First-principles data

Within PBEsol, perovskite SrTiO3 with 3 Sr replaced by Ba in a supercell of 4 formula units (lowest arrangement found, (001) film at -3% biaxial strain, space group P4mm, pseudocubic axes a ≤ b) (remark: the same calculation in PBEsol on the r2SCAN+rVV10 structure missed its lab check; for one orientation of the dopants) is found to have an optical dielectric constant along the a axis of 6.18, a high-frequency dielectric constant along b of 6.18 and an ε∞ (E ∥ c) of 5.25.